Crystal & Case & Theory & Remark & Result \\
\hline
unpassivated Ag(111) surface & reaction MoCl5 → MoCl4* + Cl* (dissociative adsorption), surface supercell of 1.15 nm² & transition-state theory on rev-vdW-DF2//r2SCAN+rVV10 & r2SCAN+rVV10 missed its lab check on barriers & log k (base 10, s⁻¹) referenced to the adsorbed state, T = 100 °C 7.7; log k (base 10, s⁻¹) referenced to the adsorbed state, T = 200 °C 8.8; log k (base 10, s⁻¹) referenced to the adsorbed state, T = 300 °C 9.5; log k (base 10, s⁻¹) referenced to the adsorbed state, T = 400 °C 10.0 \\
otherwise clean InP(001) with the (2×4) mixed-dimer reconstruction & reaction C(CH3)3* → H* + CH2C(CH3)2(g) (β-hydride elimination; the group's β H atom goes to a surface P atom that is bonded to its site) at the two atoms of one dimer (In-C(CH3)3 and bare P), surface supercell of 2.77 nm² & transition-state theory on rev-vdW-DF2//r2SCAN+rVV10 & not checked against measurements & log10[k(400 °C)/s⁻¹] 5.1; log10[k(550 °C)/s⁻¹] 6.5; log10[k(700 °C)/s⁻¹] 7.6 \\
otherwise clean Si(001)-(2×1) surface & reaction SiH2Cl* → SiHCl* + H* (decomposition of an adsorbed fragment; the group's H moves to a surface Si atom that is three or more bonds from its site, and its Si atom bonds to a surface Si atom that is two bonds from its site) at the two atoms of one dimer (Ge-SiH2Cl and Ge-Cl), surface supercell of 2.36 nm² & transition-state theory on RPBE//r2SCAN+rVV10 & r2SCAN+rVV10 missed its lab check on barriers; a lower path may exist; may be too high, as neighbouring dimers tilt alike at a saddle; other bonds change too; the reference surface relaxed to a lower form & log10[k(400 °C)/s⁻¹] 1.3; log10[k(600 °C)/s⁻¹] 3.9; log10[k(800 °C)/s⁻¹] 5.5; log10[k(1000 °C)/s⁻¹] 6.6 \\
Si(111) surface with H termination & reaction GeCl2(g) + H* → GeHCl2* (insertion in a surface bond) at a surface Si atom, surface supercell of 1.15 nm² & transition-state theory on r2SCAN+rVV10 & not checked against measurements & log k (base 10, s⁻¹) referenced to the adsorbed state, T = 800 °C 7.3; log k (base 10, s⁻¹) referenced to the adsorbed state, T = 1000 °C 8.0 \\
zinc-blende ZnS(110), with one H2S for each top Zn, a third of them split into SH and H & etch step *Zn + *SH + HF(g) + H2O(g) → *Zn-F + H2O(g) + H2S(g) (HF turning SH into H2S, with H2O as the proton's relay), 1.22 nm² cell & transition-state theory on ωB97M-V//r2SCAN+rVV10 & not checked against measurements; a lower path may exist; the products lie above the transition state; the reference surface relaxed to a lower form & common logarithm of the elementary-step rate constant in s⁻¹ at 25 °C, referenced to the adsorbed state -8.9; common logarithm of the elementary-step rate constant in s⁻¹ at 250 °C, referenced to the adsorbed state 0.0; common logarithm of the elementary-step rate constant in s⁻¹ at 600 °C, referenced to the adsorbed state 4.7 \\
bare monoclinic HfO₂(1̄11) & reaction MgCp2 → Mg(C5H5)* + C5H5* (dissociative adsorption), simulation cell of area 1.31 nm² & transition-state theory on r2SCAN+rVV10 & this method missed its lab check on barriers; a lower path may exist & decadic logarithm of the unimolecular rate constant (s⁻¹) for reaction of the adsorbed complex at 100 °C 8.0; decadic logarithm of the unimolecular rate constant (s⁻¹) for reaction of the adsorbed complex at 200 °C 9.0; decadic logarithm of the unimolecular rate constant (s⁻¹) for reaction of the adsorbed complex at 300 °C 9.6; decadic logarithm of the unimolecular rate constant (s⁻¹) for reaction of the adsorbed complex at 400 °C 10.1 \\
low-cristobalite SiO₂(101) with 4.9 single silanol groups per square nanometre & reaction O-H* + V(NMe2)4 → O-V(NMe2)3* + HNMe2 (first ligand exchange), surface supercell of 1.63 nm² & transition-state theory on ωB97M-V//r2SCAN+rVV10 & r2SCAN+rVV10 missed its lab check on barriers; a lower path may exist & log k (base 10, s⁻¹) referenced to the adsorbed state, T = 100 °C 11.6; log k (base 10, s⁻¹) referenced to the adsorbed state, T = 200 °C 11.8; log k (base 10, s⁻¹) referenced to the adsorbed state, T = 300 °C 11.8; log k (base 10, s⁻¹) referenced to the adsorbed state, T = 400 °C 11.9 \\
otherwise clean (110)-oriented GaSb surface & reaction C2H5* + H* → C2H6(g) (recombinative desorption) at two bonded surface atoms (Ga-C2H5 and Sb-H), surface supercell of 1.58 nm² & transition-state theory on rev-vdW-DF2//r2SCAN+rVV10 & r2SCAN+rVV10 missed its lab check on barriers & log10[k(400 °C)/s⁻¹] 4.2; log10[k(550 °C)/s⁻¹] 5.7; log10[k(700 °C)/s⁻¹] 6.8 \\
β-Si₃N₄(0001) (NH₂: 6.0/nm², NH: 6.0/nm²) & reaction N-H* + Ge(OEt)4 → N-Ge(OEt)3* + EtOH (first ligand exchange), simulation cell of area 1.50 nm² & transition-state theory on rev-vdW-DF2//r2SCAN+rVV10 & r2SCAN+rVV10 missed its lab check on barriers & decadic logarithm of the unimolecular rate constant (s⁻¹) for reaction of the adsorbed complex at 100 °C 7.6; decadic logarithm of the unimolecular rate constant (s⁻¹) for reaction of the adsorbed complex at 200 °C 8.7; decadic logarithm of the unimolecular rate constant (s⁻¹) for reaction of the adsorbed complex at 300 °C 9.5; decadic logarithm of the unimolecular rate constant (s⁻¹) for reaction of the adsorbed complex at 400 °C 10.0 \\
otherwise clean InAs(001)-β2(2×4) surface & reaction C2H5* → H* + C2H4(g) (β-hydride elimination; the group's β H atom goes to a surface As atom that is bonded to its site) at a threefold atom at the trench's edge and the dimer atom that it bears (In-C2H5 and bare As), surface supercell of 2.96 nm² & transition-state theory on RPBE//r2SCAN+rVV10 & not checked against measurements & common logarithm of the rate constant in s⁻¹ for going from the path's initial state over the barrier at 400 °C 4.0; common logarithm of the rate constant in s⁻¹ for going from the path's initial state over the barrier at 550 °C 5.6; common logarithm of the rate constant in s⁻¹ for going from the path's initial state over the barrier at 700 °C 6.8 \\
germanium (100)-(2×1) surface, dimer dangling bonds each saturated by one H & reaction Ge-H* + ZrCl4 → Ge-ZrCl3* + HCl (ligand exchange on a hydrogen-ended surface), surface supercell of 1.28 nm² & transition-state theory on r2SCAN+rVV10 & not checked against measurements; the products lie above the transition state & log k (base 10, s⁻¹) referenced to the adsorbed state, T = 300 °C 1.0; log k (base 10, s⁻¹) referenced to the adsorbed state, T = 400 °C 2.8 \\
Ru(101̄0) with 1.1 Cl/nm² on the terrace & etch step *RuOCl + *Cl → RuOCl2(g) (the Ru is an adatom, and takes Cl from the terrace), cell area 0.92 nm² & transition-state theory on RPBE//r2SCAN+rVV10 & not checked against measurements; its electronic state is in doubt; r2SCAN+rVV10's magnetism here may be an artefact; the products lie above the transition state & lg(k/s⁻¹) for passage over the barrier at 25 °C 5.3; lg(k/s⁻¹) for passage over the barrier at 250 °C 8.5; lg(k/s⁻¹) for passage over the barrier at 600 °C 10.2 \\
otherwise clean (110)-oriented GaAs surface & reaction Ga(C2H5)2* → GaC2H5* + H* + C2H4(g) (β-hydride elimination; the group's β H atom goes to a surface Ga atom that is three or more bonds from its site) at two bonded surface atoms (Ga-H and As-Ga(C2H5)2), surface supercell of 1.35 nm² & transition-state theory on r2SCAN+rVV10 & not checked against measurements; the products lie above the transition state & log10[k(400 °C)/s⁻¹] 3.9; log10[k(550 °C)/s⁻¹] 5.5; log10[k(700 °C)/s⁻¹] 6.6 \\
AlN(101̄0) with full NH₂ coverage of the surface Al sites and full H coverage of the surface N sites (one per site) & reaction N-AlMe2* + NH2 → N-AlMe(NH2)* + Me (ligand's substitution by a radical; following N-H* + AlMe3 → N-AlMe2* + CH4; the grafted Al is bonded to one N and one NH2 of the surface), surface supercell of 0.93 nm² & transition-state theory on ωB97M-V//r2SCAN+rVV10 & not checked against measurements & log k (base 10, s⁻¹) referenced to the adsorbed state, T = 300 °C 2.5; log k (base 10, s⁻¹) referenced to the adsorbed state, T = 400 °C 4.0 \\
hydroxyl-terminated hexagonal La₂O₃(0001) with a surface OH density of 10.0 nm⁻² & reaction O-H* + SiH3(NiPr2) → O-SiH3* + HNiPr2 (first ligand exchange), surface supercell of 1.20 nm² & transition-state theory on ωB97M-V//r2SCAN+rVV10 & r2SCAN+rVV10 missed its lab check on barriers; a higher saddle may lie on the way & log k (base 10, s⁻¹) referenced to the adsorbed state, T = 100 °C 10.0; log k (base 10, s⁻¹) referenced to the adsorbed state, T = 200 °C 10.6; log k (base 10, s⁻¹) referenced to the adsorbed state, T = 300 °C 11.0; log k (base 10, s⁻¹) referenced to the adsorbed state, T = 400 °C 11.3 \\
otherwise H-covered Ge(001)-2×1 & reaction CH3* + H* → CH4(g) (recombinative desorption) at neighbouring atoms of two dimers in one row (Ge-CH3 and Sn-H), 2.56 nm² cell & transition-state theory on RPBE//r2SCAN+rVV10 & r2SCAN+rVV10 missed its lab check on barriers & log10[k(300 °C)/s⁻¹] -4.1; log10[k(400 °C)/s⁻¹] -1.5; log10[k(500 °C)/s⁻¹] 0.3 \\